First-principles data

1. Ba₂CaTaS₆ [No. 12]: OFR2 (remark: doubtful: it includes the strain energy of another functional's geometry) formation energy -1.69 eV/atom
2. Sc₅Ag₄Sn [No. 123]: DFT (LDA) (remark: doubtful: it includes the strain energy of another functional's geometry) formation energy -0.37 eV/atom
3. Li₂Ba₂SbBi [No. 187]: WC (remark: doubtful: it includes the strain energy of another functional's geometry) formation energy -0.92 eV/atom
4. lithium tetraselenophosphate (Li₃PSe₄) [No. 31]: DFT-PBEsol formation energy -0.75 eV/atom
5. FePd₅ [No. 155]: RPA@PBEsol (remark: doubtful: it includes the strain energy of another functional's geometry) formation energy -0.13 eV/atom
6. Ru₆Ga₅Sn [No. 65]: DFT-PBEsol formation energy -0.26 eV/atom
7. AgNaMnTe₂ [No. 22]: SevenNet-l3i5 (machine-learned potential) formation energy -0.34 eV/atom
8. CH₈N₄O₄Se [No. 2]: rVV10 formation energy -0.46 eV/atom